Simulation summary

| compound | symmetry | functional | result |
|---|---|---|---|
| ScPd6Au2 | P42/mnm | DFT (r2SCAN) | nearest neighbours (Pd–Au) 2.78 Å; nearest neighbours (Sc–Pd) 2.78 Å |
| cubic Hg2O7Os2 | Fd-3m | DFT (r2SCAN) | nearest neighbours (Os–O) 1.94 Å; nearest neighbours (Hg–O) 2.23 Å |
| tetragonal Al4CuRh2 | P4/mmm | DFT (r2SCAN) | nearest neighbours (Rh–Al) 2.52 Å; nearest neighbours (Cu–Al) 2.58 Å |
| tetragonal IrTi4Zn | P4/mmm | DFT (r2SCAN) | nearest neighbours (Ti–Ir) 2.68 Å; nearest neighbours (Ti–Zn) 2.75 Å |
| triclinic C9H16CuN2O7 | P-1 | r2SCAN+rVV10 | nearest neighbours (H–O) 0.97 Å; nearest neighbours (N–H) 1.02 Å; nearest neighbours (H–C) 1.08 Å; nearest neighbours (C–O) 1.24 Å; nearest neighbours (N–C) 1.34 Å; nearest neighbours (Cu–O) 1.95 Å |
| orthorhombic BaLaSi2 | Cmcm | DFT (r2SCAN) | nearest neighbours (Si–Si) 2.43 Å; nearest neighbours (La–Si) 3.20 Å; nearest neighbours (Ba–Si) 3.44 Å |
| triclinic C6H15ClN4O2 | P1 | r2SCAN+rVV10 | nearest neighbours (H–N) 1.01 Å; nearest neighbours (C–H) 1.09 Å; nearest neighbours (C–O) 1.25 Å; nearest neighbours (C–N) 1.32 Å; nearest neighbours (H–Cl) 2.09 Å |
| monoclinic Au2CaGeS2Se2 | C2 | r2SCAN+rVV10 | nearest neighbours (Ge–S) 2.25 Å; nearest neighbours (Au–S) 2.32 Å; nearest neighbours (Ge–Se) 2.38 Å; nearest neighbours (Au–Se) 2.43 Å; nearest neighbours (Ca–S) 2.79 Å |
| tetragonal IrMn4Zr5 | P4/mmm | DFT (r2SCAN) | nearest neighbours (Zr–Ir) 2.84 Å; nearest neighbours (Zr–Mn) 2.93 Å |
| Pb2PtCl6 | P21/c | r2SCAN+rVV10 | nearest neighbours (Pt–Cl) 2.30 Å; nearest neighbours (Pb–Cl) 2.81 Å |
| CaNiIr2Al4 | R-3m | DFT (r2SCAN) | nearest neighbours (Ni–Al) 2.40 Å; nearest neighbours (Ir–Al) 2.50 Å; nearest neighbours (Ca–Al) 3.14 Å |
| tetragonal K2O6UW | I4/mmm | r2SCAN+U | nearest neighbours (W–O) 1.90 Å; nearest neighbours (U–O) 2.11 Å; nearest neighbours (K–O) 2.93 Å |
| monoclinic Mg14TiY | Pm | DFT (r2SCAN) | nearest neighbours (Mg–Mg) 3.00 Å; nearest neighbours (Mg–Ti) 3.00 Å; nearest neighbours (Y–Ti) 3.11 Å |
| orthorhombic B2Eu2LaN4 | Immm | DFT (r2SCAN) | nearest neighbours (B–N) 1.43 Å; nearest neighbours (Eu–N) 2.50 Å; nearest neighbours (La–N) 2.71 Å |
| monoclinic Au2NSr8 | C2/m | r2SCAN+rVV10 | nearest neighbours (Sr–N) 2.56 Å; nearest neighbours (Au–Au) 3.03 Å; nearest neighbours (Sr–Au) 3.06 Å |
| Fr2PtH6 | Fm-3m | DFT (r2SCAN) | nearest neighbours (Pt–H) 1.64 Å; nearest neighbours (Fr–H) 3.30 Å |